DD-r²SCAN gives Hᵢ-V_O in o-HfO₂ (Pca2₁) (in its lowest form at each charge) (remark: not checked against measurements) a minimum principal component of the elastic dipole tensor, charge state -3, Fermi level at the valence band maximum (positive for expansion) of -0.6 eV, an intermediate principal double-force moment of the defect (elastic dipole, positive = expansive), charge -3, Fermi level at the top of the valence band of 12.3 eV and a largest principal value of the elastic dipole tensor in charge state -3 with the Fermi level at the VBM (positive for lattice expansion) of 21.5 eV.

HSE06 gives interstitial O in 4H-SiC (P63mc) (in its lowest form at each charge) (remark: not checked against measurements) a minimum principal component of the elastic dipole tensor, charge state +1, Fermi level at the valence band maximum (positive for expansion) of 6.2 eV, an intermediate principal double-force moment of the defect (elastic dipole, positive = expansive), charge +1, Fermi level at the top of the valence band of 9.7 eV and a largest principal value of the elastic dipole tensor in charge state +1 with the Fermi level at the VBM (positive for lattice expansion) of 27.5 eV.